Calculated properties

Si-rich hydrogenated amorphous silicon nitride (a-SiN:H, 13 at.% H, Si52N56H16 supercell), reaction Si-N + NH3 → Si-NH2 + H-N of one molecule with one Si-N bond, single representative site, originally r(Si–N) = 1.75 Å, 4 N on the target Si, 3 Si on the leaving N, angles to the bond 118°/127°, molecule alongside prior to reaction | r2SCAN+rVV10 (remark: the glass is a bond-switching model) | Bader effective charge of the Si being attacked: 3.08 e | AIM charge on the departing nitrogen atom: -2.30 e | Bader charge on the N atom of the molecule: -1.20 e | Bader charge q(H) of the transferred atom: 0.41 e
β-Si3N4 (P63/m), Mg on Si's site next to interstitial O, in its lowest form at each charge | HSE06 (remark: not checked against measurements) | lowest principal value of the elastic dipole tensor for q = -2, EF = E_VBM (positive = expansive): 7.0 eV | middle eigenvalue of the elastic dipole tensor, charge state -2, EF at the valence band maximum (positive for lattice expansion): 20.6 eV | maximum principal elastic dipole, charge -2, EF − E_VBM = 0 (positive for expansion): 27.2 eV
TiN (titanium(III) nitride) (Fm-3m, cubic), bound O–vacancy pair, with the vacancy on the N site, | r2SCAN (remark: not checked against measurements) | log10 of the vacancy concentration per host atom required to trap 50% of the O at 100 °C: -90.8 | log10 of the vacancy concentration per host atom required to trap 50% of the O at 400 °C: -50.6 | log10 of the vacancy concentration per host atom required to trap 50% of the O at 800 °C: -32.0
atomic F adlayer on Si-terminated NbSi2(10-12), slab area 1.53 × 10⁻¹⁴ cm² per cell | rev-vdW-DF2 (remark: not checked against measurements; the surface itself rearranges; lies above a mixture of thinner and denser layers in rev-vdW-DF2) | mean reaction energy per adsorbate for forming the adlayer from F2(g), at 5.9 nm⁻²: -3.97 eV
atomic Cl adsorbed on α-cristobalite SiO2(101) with 4.9 Cl per nm², at an adsorbate coverage of 0.61 per square nanometre | rev-vdW-DF2//r2SCAN+rVV10 (remark: not checked against measurements) | E_ads (negative for stable adsorption): -0.44 eV | energy of adsorption from half an isolated Cl2 molecule: 0.98 eV
Al2O3 on In-terminated InP(001), Al atom (bonded to 4 O at 1.71 to 1.80 Å; 1.5 Å into the amorphous Al2O3 from the interface) in a stack | r2SCAN ΔSCF on HSE06 geometries (remark: atoms' shifts narrowly missed their lab check; one small model of the interface; the frozen core made Al's shifts 12% off in test molecules) | Al 2p binding energy shift relative to the average inside the amorphous Al2O3: -0.60 eV
CrB-type AlHf | optB88-vdW//rev-vdW-DF2 (remark: not checked against measurements) | free energy of formation at 200 °C from harmonic phonons: -0.377 eV per atom | free energy of formation at 300 °C from harmonic phonons: -0.373 eV per atom | free energy of formation at 400 °C from harmonic phonons: -0.369 eV per atom
GaAs (gallium monoarsenide), As_Ga, charge +1, spin 1/2, about Td symmetry, nucleus: As with 4 Ga at 2.45 to 2.46 Å, 3.94 Å from the atom with the most spin, mean of 12 alike | HSE06 (remark: the isotropic part lacks core polarization; in a test radical the isotropic part was over 25% off the all-electron value) | ⁷⁵As principal hyperfine coupling constant of smallest magnitude: 18.1 MHz | intermediate-magnitude principal value of the ⁷⁵As hyperfine tensor: 18.7 MHz | ⁷⁵As hyperfine principal component Azz (largest in magnitude): 27.7 MHz
MoCpN adsorbed on Mo/N-terminated β-Mo2N(001) | r2SCAN+rVV10//rev-vdW-DF2 (remark: the same calculation in rev-vdW-DF2 missed its lab check) | formation energy (reference phases: Mo(s), CH4(g), NH3(g), H2(g)): 5.23 eV
reaction MoH2Cp2* → MoHCp2* + H* on Mo(110) precovered with 11.4 O per nm², slab area 1.75 × 10⁻¹⁴ cm² per cell | r2SCAN+rVV10//rev-vdW-DF2 (remark: the same calculation in rev-vdW-DF2 missed its lab check on clean surfaces' barriers; the layer has a lower arrangement that the search missed; the barrier may be far too high, as the path may not begin at the reactant's lowest pose; the layer rearranges into a higher form than its reference, and a lower one may exist; a lower path, on which other bonds change too, may exist; it binds differently on the clean surface) | ΔETS relative to the clean surface (gas-phase reference for both): 4.07 eV
pristine surface of amorphous InGaZnO4, surface In atom (bonded to 3 O, and to O of the adsorbate; 1.5 Å below the adsorbate-free surface's top heavy atom) beside reacted H2O (split into OH (on Ga and In) and H (on O)), surface concentration Γ = 0.86 nm⁻² | r2SCAN ΔSCF on r2SCAN+rVV10 geometries (remark: its lab check passed, but had no case like this; one small patch, and a learned potential made the glass; other products may be lower) | In 3d5/2 chemical shift referenced to the substrate's own In 3d5/2 line: 0.79 eV | initial-state contribution to the In 3d5/2 core-level shift relative to the substrate peak: 0.67 eV | final-state (screening) contribution to the In 3d5/2 binding energy shift from the substrate line: 0.12 eV
the gas-phase dissociative electron attachment e⁻ + VCl3I → VCl2I⁻ + Cl | ωB97M-V//ωB97X-D3(BJ) (remark: not checked against measurements; unsure, as CCSD(T) disagrees) | Eth (thermochemical, 0 K): -0.42 eV
H-terminated Si(100)-(2×1) (one H per dimer atom), ordered monolayer of the alkene C6H12 (Si-H* + R-CH=CH2 → Si-CH2CH2R*, R = butyl), 3.38 molecules per square nanometre, with 2 in the computational cell | r2SCAN+rVV10 on rev-vdW-DF2 geometries (remark: not checked against measurements) | reaction energy per molecule relative to the uncoated surface and gas-phase molecules (negative = favorable): -1.79 eV
two-atom system of uncharged V and Cu in free space, lowest unrestricted SCF solution located | scalar-relativistic PBE0 (remark: unlike r2SCAN's) | number of unpaired electrons (nα − nβ) at r = 0.5 Å: 0.00
gaseous BCl2(AsH3), name: (arsine)dichloroboron | binary-encounter-Bethe (BEB) theory on Hartree-Fock orbitals with an ωB97M-V threshold (remark: not checked against measurements) | kiz (Maxwellian, Te = 2 eV): 9.9e-16 m³/s | kiz (Maxwellian, Te = 3 eV): 4.9e-15 m³/s | kiz (Maxwellian, Te = 5 eV): 2.4e-14 m³/s | kiz (Maxwellian, Te = 10 eV): 1.1e-13 m³/s
SF6 adsorbed on fluorinated α-Al2O3(0001), with 15.3 bridging F per nm², coverage 0.73 per nm², intact | r2SCAN+rVV10 (remark: not checked against measurements) | E_ads (negative for stable adsorption): -0.24 eV
amorphous In-Ga-Zn oxide (In:Ga:Zn = 3:1:2), In atom (neighbours O at 2.03, 2.08, 2.16, 2.19 and 2.21 Å; nearest metal Zn at 3.13 Å; 2.21 Å from the defect) at an O vacancy (charge +1; the missing O was bonded to 2 In, 1 Ga and 1 Zn; nearest metals Ga at 1.8 Å, In at 2.2 Å, In at 2.6 Å, Zn at 2.7 Å and Ga at 3.7 Å) | HSE06 on r2SCAN geometries (remark: not checked against measurements; a learned potential made the glass; it may ionize in a larger cell; this method's Ga and In couplings were 30 to 70% too small in two measured radicals; the isotropic part lacks core polarization; this form is never the stable one in HSE06) | isotropic hyperfine constant A_iso of ¹¹⁵In: 107 MHz | smallest-magnitude eigenvalue of the In-115 hyperfine matrix: 97.0 MHz | A_mid(¹¹⁵In) (hyperfine principal value of intermediate magnitude): 98.0 MHz | largest-magnitude principal value of the ¹¹⁵In hyperfine tensor: 124 MHz
AlN in the amorphous state, one H2O molecule, min.-energy site, 1 cell, d(center–nearest atom) = 1.77 Å in pristine glass, min. contact d(H···N) = 1.47 Å | PBE0-D3(BJ) on r2SCAN+rVV10 geometries (remark: not checked against measurements; a learned potential made the glass; bonds of the glass change; for the intact gas, which may also react with the glass) | ΔE_sol (free gas → dissolved state, negative if exothermic): 1.49 eV
clean W(110), ethanethiol adsorbed, A = 1.13 nm², P = 10 Pa | transition-state theory on optB88-vdW//r2SCAN+rVV10 (remark: not checked against measurements) | log₁₀ of the equilibrium fractional surface coverage of the undissociated molecule at 250 °C, reactions excluded: 0.0
dissociation of aqueous [Zr(C3H2O4)(OH)2(H2O)3] into [Zr(C3H2O4)(OH)3(H2O)]⁻, H⁺ and H2O, ligand, in any protonation state: malonate | ωB97M-V/C-PCM//B3LYP-D4 with no outer waters and a literature proton hydration energy (remark: the same calculation in ωB97M-V/SMD missed its lab check) | −log₁₀ Ka (T = 25 °C): 0.0
diamond-structure Ge (Fd-3m) in which Sb replaces 1.56% of the atoms (N_Sb = 6.8×10²⁰ cm⁻³), periodic neutral impurities, r2SCAN lattice of the undoped host, spin-orbit coupling neglected, conduction band minimum taken at the L point | TASK on r2SCAN geometries (remark: not checked against measurements) | conduction band energy at the Γ point with respect to the CBM in the pristine host: -0.077 eV | doping-induced shift of the Γ valley relative to the conduction band edge: 0.025 eV | energy separation of the Δ valley at 0.81 ΓX from the conduction band edge in the undoped material: 0.439 eV | change with doping in the height above the conduction band edge of the valley lying 0.81 of the way from Γ to X: -0.023 eV
reactant complex of the gas-phase reaction MoO2Br2 + Si(OH)3(Si(OH)3) → Mo(OSi(OH)3)2Br2, singlet; second reactant: a molecular model of an oxygen vacancy, which is an Si-Si bond; surface modeled: silica | ωB97M-V//ωB97X-D3(BJ) (remark: not checked against measurements) | 298 K enthalpy referenced to the isolated reactants: -45.1 kJ mol⁻¹
a-In-Ga-O (In:Ga = 1:1) containing an H_i defect, simulation cell of 180 atoms, sample ID 8, Fermi level at the conduction band bottom, energies vs. ½H2 | DD-PBE0 (remark: a learned potential made the glass; not checked against measurements) | minimum formation energy among the sites for charge +1: -0.73 eV | minimum formation energy across sites in the -1 charge state, excluding non-hydride configurations at -1: 0.71 eV | ΔEf of OH adjacent to two trapped electrons at its lowest-energy site (q = -1): 0.48 eV
orthorhombic (Pca2_1) ZrO2(001) ferroelectric capacitor with W-terminated WN(0001) electrodes at zero bias, 8-cation-layer monodomain film, abrupt interfaces, NiAs-type WN electrodes strained to match, cubic fluorite as the polarization reference | r2SCAN+rVV10 (remark: not checked against measurements) | lower principal value of the electrode's lattice-mismatch strain when fitted to the film (positive if stretched): -6.8 % | max. principal electrode strain for lattice matching to the film (tensile > 0): 3.3 %
LiTaO3 (lithium metatantalate) (R3c, rhombohedral), LiNbO3-type crystal, [-1100] shear loading on (0001), cell otherwise free to relax | r2SCAN | frequency of the softest non-translational phonon mode in a small supercell under 10.5% shear strain (negative values denote imaginary modes): 3.13 THz | frequency of the softest non-translational phonon mode in a small supercell under 14% shear strain (negative values denote imaginary modes): 2.82 THz
Al (Fm-3m), under a constant hydrostatic pressure of 4 GPa, in tension along [111], other stresses relaxed, stress and strain counted from the hydrostatic state | r2SCAN | true tensile stress σ at ε = 15%: 14.0 GPa
Ir (Fm-3m), randomly placed Si atoms on Ir sites, 2.9 per 100 lattice sites | r2SCAN on PBEsol geometries | g(EF), electronic density of states per atom at the Fermi level: 0.84 states/(eV atom)
H transfer from adsorbed SiH2OC(CH3)(CHC(CH3)(O)) to the Si-terminated IrSi(011) surface (lattice constants b < a < c) to give SiHOC(CH3)(CHC(CH3)(O))* and H* | harmonic transition-state theory on r2SCAN+rVV10//rev-vdW-DF2 (remark: the same calculation in rev-vdW-DF2 missed its lab check on barriers) | base-10 logarithm of the forward reaction rate constant in s⁻¹ at 200 °C: 11.1 | base-10 logarithm of the forward reaction rate constant in s⁻¹ at 300 °C: 11.5 | base-10 logarithm of the forward reaction rate constant in s⁻¹ at 400 °C: 11.7 | log10 of the reverse rate constant in s⁻¹ at 300 °C, per site at unit coverages: 8.4
formation of [Ga(NH2OH)(H2O)5]³⁺ from [Ga(H2O)6]³⁺ and NH2OH in water with loss of H2O, ligand, in any protonation state: hydroxylamine | ωB97M-V/SMD//B3LYP-D4 with 12 explicit outer waters plus a DLPNO-CCSD(T) correction found without them (remark: the same calculation in ωB97M-V/SMD missed its lab check; the method's mean absolute error on like measurements is 2.3 log units) | log10 of the association constant at 25 °C: 3.2
6.25% Si-substituted polar orthorhombic HfO2 (Pca21) with layer-by-layer dopant filling of adjacent cation planes normal to b, polar–spacer layer exchange pathway, uniform ferroelectric switching in a Hf30Si2O64 supercell at zero stress | r2SCAN (remark: not checked against measurements) | ferroelectric switching barrier: 6.8 meV per formula unit | ΔE(reversed − initial), same dopant site occupancy: 0.2 meV per formula unit | spontaneous polarization Ps (half the switched charge along c): 30.6 μC cm⁻²
the gas-phase dissociative ionization e⁻ + SnHCl → SnCl + H⁺ + 2 e⁻ | r2SCAN-D4//ωB97X-D3(BJ) (remark: not checked against measurements) | Eth (thermochemical, 0 K): 16.06 eV
gaseous Ir(cod)⁻, triplet, anion of: (1,5-cyclooctadiene)iridium | ωB97X-D3(BJ) | shortest Ir–C bond length (central atom to ligand): 2.100 Å | longest Ir(center)–C(ligand) distance: 2.107 Å